Simulation summary

| compound | symmetry | system | functional | result |
|---|---|---|---|---|
| Au3Rb3Sb2 | #166 | temperature: 300, mass of: Rb, mass: 21.0 | Boltzmann equation in the hybrid HSE06, with Rb's mass set to 21 | phonon ⟨Γ/ω⟩ at 300 K (HSE06, BTE, modified mass for one element) 22.71 % |
| GdTiTaO6 | P312 | - | HSE06, on the structure from r2SCAN+U | high-frequency relative permittivity 4.33 |